Calculated properties

Calculations on a largely disordered RhTi/HfO2 stack, with 4.5 O/nm² at the interface with r²SCAN (remark: a learned potential made the glass) yield a workfunction of the detached gate metal of 4.180 eV.